Within r2SCAN ΔSCF on r2SCAN+rVV10 geometries, an F atom (bonded to C; one of 6 alike) of intact adsorbed hexafluoroacetylacetone (enol) on adsorbate-free Pt (111) facet (coverage 0.94 per nm²) (remark: its lab check passed, but had no case like this) is found to have a F 1s core-level binding energy relative to E$_F$ (calibrated against one experimental peak) of 686.81 eV.